DFT results

r2SCAN predicts that W substituting for Sc at the coincidence interface of Al3Sc(111) with Ru(0001) (one solute atom per 0.87 nm², matched at 3:13 surface cells, rotated by 16.1°, Ru strained by 2.7% and 2.7%) (remark: not checked against measurements; an idealized interface, with no sites tried inside the Ru; the conductor would break within itself first) has an E$_{FS}$^seg, bulk Al$_3$Sc substitutional site to Al$_3$Sc fracture surface (negative if bound) of -1.15 eV.